First-principles data

r2SCAN+rVV10 run on LaNi₂Sn₂ (#129) finished: V/N = 20.1 Å³/atom
RPBE run on Fe2CoGe (F-43m), (110) surface finished: DFT (RPBE) adsorption energy for H* = -0.63 eV, DFT (RPBE) adsorption energy for N* = -0.51 eV, RPBE adsorption energy difference E_ads(H) − E_ads(N) = -0.12 eV